Calculated properties

| crystal | system | functional | remark | C_Q (e²qQ/h) of ¹¹⁵In [MHz] |
|---|---|---|---|---|
| low-density a-InGaZnO$_4$ (ρ = 5.24 g/cm³) | In atom (bonded to 5 O; 2.91 Å from the defect) at an O vacancy holding two H (charge 0; as two H on metals; the missing O was bonded to 2 In and 1 Ga; nearest metals Ga at 1.8 Å, In at 2.3 Å, In at 2.4 Å, Ga at 3.2 Å and Ga at 3.4 Å) | LAK on r²SCAN geometries | such values missed their lab check, which had only other elements; a learned potential made the glass | 148 |